With TM, we obtain for monoclinic MgAl₂Se₃S (Cm) a calculated band gap of 2.33 eV.
With LDA, we obtain for neutral interstitial Sr in rhombohedral Sr₄N₂BrI (R3̄m) (periodic cell with 32 atoms) a calculated widest gap near the Fermi level of 1.476 eV and a calculated gap between filled and empty levels of 0.000 eV.
Calculations on a neutral vacant Mo site in cubic Ba₂TiMoO₆ (Fm3̄m) (periodic cell with 40 atoms) with r²SCAN (remark: doubtful) yield a density of states within about 0.4 eV of the Fermi level of 0.123 states/eV per atom.
With LDA, we obtain for an isolated sheet of rhombohedral InTe (R3̄m) (layer number N = 1) an electron affinity of 4.05 eV.
With LDA, we obtain for AuSnSb (F-43m) a density of states within about 0.4 eV of the Fermi level of 0.393 states/eV per atom.
With r²SCAN+rVV10, we obtain for tetragonal CaCu₈As₄ (I4/m) a density of states within about 0.4 eV of the Fermi level of 0.302 states/eV per atom.
With OFR2, we obtain for a (010) film of Ga2PAs (about 14 Å thick ({11-20} on the underlying hexagonal axes), with Sb for the outermost As) an ionization energy of 4.78 eV.
With rVV10, we obtain for neutral interstitial Xe in tetragonal LaBi₂O₄I (P4/mmm) (32-atom supercell, elemental reference states) (remark: doubtful: it includes the strain energy of another functional's geometry) a formation energy of 6.90 eV.
With r²SCAN, we obtain for orthorhombic Ti₃GeC (Cmcm) a density of states within about 0.2 eV of the Fermi level of 0.594 states/eV per atom.
With r²SCAN, we obtain for tetragonal Ta₃Mo₂Fe(1 0 1) surface (P4/mmm) (9.0-Å-thick slab) a magnetic moment of 0.27 μB per atom.
Calculations on NaLi3O4 (C2/m) with PBEsol yield a volume of 9.5 Å³ per atom.
With r²SCAN+rVV10, we obtain for cubic TiRuCoAl(1 1 0) surface (F4̄3m) (6.3-Å-thick slab) a work function of 4.59 eV.
With PBEsol, we obtain for tetragonal Co₅Pd (P4/mmm) a volume of 11.2 Å³ per atom.
With PBEsol+SOC, we obtain for the (110) surface of rutile VO2 (P42/mnm) (6.4 Å film) a density of states within about 0.2 eV of the Fermi level of 0.387 states/eV per atom, a largest spin moment on one atom of 1.079 μB and a largest orbital moment on one atom, in size of 0.021 μB.
With r²SCAN+rVV10, we obtain for orthorhombic SrCo₂Ga₅(1 0 0) surface (Immm) (5.9-Å-thick slab) a surface energy of 1.41 J/m².
Calculations on tetragonal WPd₁₂Sn₃ (P4/mmm) with r²SCAN yield a formation energy of -0.36 eV per atom.